Computed values

trigonal Cd1 Se1 Te2 Zn2 [P3m1, trigonal] / PET-OMAD-S (machine-learned potential) / cell volume per atom 28.1 Å³/atom
orthorhombic Al6 As1 N3 P2 [Pmm2, orthorhombic] / DFT-r2SCAN / cell volume per atom 12.4 Å³/atom